First-principles data

| crystal | symmetry | case | method | remark | result |
|---|---|---|---|---|---|
| alpha-aluminum oxide | R-3c | Hf at the Al position neighboring Ge at the Al position, charge 0, atom: Ge with 3 O at 1.87 Å, part of the defect | PBEsol ΔSCF on r2SCAN geometries | such values missed their lab check | Ge 2p core-level binding energy shift relative to substitutional Ge on the Al site in charge state +1 -2.13 eV |
| germanium (Ge) | - | interstitial H atom neighboring an In substitutional, at the measured lattice, charge 0, atom: Ge with 3 Ge at 2.42 to 2.44 Å and 1 In at 2.52 Å, 2.5 Å from the defect | r2SCAN ΔSCF | such values missed their lab check; one k-point can split like atoms by about 0.3 eV | E_B(Ge 2p) − E_B(Ge 2p, perfect crystal) -0.32 eV; initial-state Ge 2p binding-energy shift with respect to the pristine crystal -0.28 eV; final-state term of the Ge 2p CLS (referenced to the defect-free bulk) -0.04 eV |
| GeO2-on-germanium system with (001) substrate orientation | - | Ge atom (bonded to 3 Ge at 2.47 to 2.49 Å; 0.0 Å from the defect's centre; 1.3 Å into the Ge from the interface) at a Ge dangling bond (backed by three Ge) (charge -1; 1.3 Å into the Ge from the interface) in a stack | HSE06 ΔSCF | atoms' shifts narrowly missed their lab check; one small model of the interface | Ge 2p CLS vs. the same atom with the defect absent -1.14 eV |